DFT results

Task: estimate the DFT-r2SCAN result for a 2D slab of Tl2S.
Answer: electron affinity 3.08 eV

Q: What does DFT-PBE give for a 2D slab of BiCl3?
A: The electron affinity is 4.43 eV.